First-principles data

formula & symmetry & method & volume [A^3/atom] \\
\hline
TaGa2Cu2Se5 & Cm & r2SCAN+rVV10 & 21.4 \\
Sr2GeO3 & P21/c & DFT-r2SCAN & 16.4 \\
Ta5LaN4 & P21/m & DFT-r2SCAN & 13.7 \\
Ru6Si & P21/m & DFT-r2SCAN & 13.2 \\
Al2Co2S5 & Pc & r2SCAN+rVV10 & 18.8 \\
LuLiO2 & Pnma & DFT-r2SCAN & 11.8 \\
Mg9N2Te6 & P-4m2 & r2SCAN+rVV10 & 24.0 \\
Sr2ZnI6 & P-1 & DFT-r2SCAN & 46.0 \\